Calculated properties

Formula & Space group & Theory & Result \\
\hline
FrNb(AsO4)2 & C2/m, monoclinic & DFT-r2SCAN & volume 18 Å³ per atom \\
sodium lithium technetium oxide (Na3Li2TcO6) & C2/m, monoclinic & r2SCAN shifted to the HSE06 gap & theoretical onset above band gap 0.20 eV; onset of direct absorption at 10 per μm 2.99 eV; direct absorption at 589 nm 0.00 per μm; efficiency of an ideal solar cell 0.5 μm thick by direct absorption 6.0 % \\